## V2CrRu in P4/mmm
DFT-r2SCAN results
quadrupole coupling size (Cr): 5.77 MHz
highest NQR line (Cr): 2.88 MHz
field gradient Vzz (Ru): 4.15 ×10²¹ V/m²
field gradient's asymmetry (Ru): 0.00
quadrupole coupling size (Ru): 46.2 MHz
highest NQR line (Ru): 13.8 MHz

## PuP4O12 in P-1
DFT-r2SCAN results
electron density of states mass: 16 m_e
effective density of conduction states at 300 K: 1.6e+21 per cm³
distance to the next conduction band of its spin: 0.00 eV
distance to the conduction bottom of the other spin: 0.93 eV
hole mass: 10 m_e
hole density of states mass: 5.7 m_e